Calculated properties

Formula & Symmetry & System & Method & Remark & Result \\
\hline
MnZn4 & Im-3m & +1% uniaxial strain along [001] & PET-OMat-S (machine-learned potential) & not the ground state & energy relative to the unstrained cell 0.160 meV/atom; uniaxial stress, positive in tension 0.259 GPa \\
YZrPt4 & F-43m & - & DFT (PBEsol) & - & lattice constant a 7.514 Å; density 15.04 g/cm³; mean distance to the nearest neighbour 2.808 Å; shortest distance from Zr to its first shell of neighbours 3.115 Å; longest distance from Zr to its first shell of neighbours 3.254 Å \\
tetragonal ordered Ba$_{0.5}$Sr$_{0.5}$TiO$_{3}$ & P4mm, #99 & (001) in-plane biaxial strain of +3% & DFT (PBEsol) & - & energy relative to the unstrained cell 21.11 meV/atom; mean in-plane stress, positive in tension 8.986 GPa \\
cubic Si$_{5}$C$_{3}$ & P$\bar{4}$3m, #215 & (001) in-plane biaxial strain of -3% & DFT (PBE) & - & density 2.991 g/cm³; mean distance to the nearest neighbour 1.972 Å; shortest distance from C to its first shell of neighbours 1.942 Å; longest distance from C to its first shell of neighbours 1.956 Å; strain normal to the (001) plane 2.147 % \\